Simulation summary

At the DFT-PBE level, the (10-10) facet of sederholmite (NiSe) (12.5 Å film) (remark: doubtful: it includes the strain energy of another functional's geometry) shows a surface energy σ of 0.33 J/m2.

According to EAM (force field), the (110) surface of Al in Fm-3m (5.6 Å film) has a surface energy σ of 1.04 J/m2. Measurements on Al (Fm-3m) find a mean surface energy of 1.08 J/m² (solid at melting point).